Simulation summary

When IrAlO4 in I4_1md (at 5 GPa) is calculated with r²SCAN, the density of states within about 0.4 eV of the Fermi level is 0.294 states/eV per atom. When CoPdAu2In in P3m1 (+1% uniaxial strain along [0001]) is calculated with HSE06, the density of states within about 0.4 eV of the Fermi level is 0.367 states/eV per atom, the largest spin moment on one atom is 2.144 μB, the energy relative to the unstrained cell is 0.832 meV/atom and the uniaxial stress, positive in tension is 1.182 GPa. When Sc4GeSe3 in P2/c (-1% biaxial strain in the (001) plane) is calculated with PBEsol, the density of states within about 0.4 eV of the Fermi level is 0.406 states/eV per atom, the energy relative to the unstrained cell is 1.820 meV/atom and the mean in-plane stress, positive in tension is -1.365 GPa. We ran r²SCAN on Zr4NiGa in P4/mcc (at 6 GPa) and found that its density of states within about 0.4 eV of the Fermi level is 1.095 states/eV per atom. We ran PBEsol on Cu4As6N12O in I-43m (at 9 GPa) and found that its density of states within about 0.4 eV of the Fermi level is 0.518 states/eV per atom, its spin polarisation near the Fermi level is -6.12 % and its largest spin moment on one atom is 0.114 μB. We ran HSE06 on PuAl3 in R-3m (+3.6% uniaxial strain along [11-20]) (remark: not the ground state) and found that its density of states within about 0.4 eV of the Fermi level is 0.318 states/eV per atom, its spin polarisation near the Fermi level is -4.77 % and its largest spin moment on one atom is 4.740 μB. When Mg3CdWO6 in R3m is calculated with LDA, the density of states within about 0.4 eV of the Fermi level is 0.406 states/eV per atom. When YTiZr6Cu4 in I4mm is calculated with PBEsol, the density of states within about 0.4 eV of the Fermi level is 0.748 states/eV per atom, the shear modulus (Hill average) is 44.73 GPa, the Young's modulus (Hill average) is 117.8 GPa, the elastic constant C11 is 153.1 GPa, the elastic constant C12 is 84.98 GPa and the elastic constant C13 is 86.42 GPa.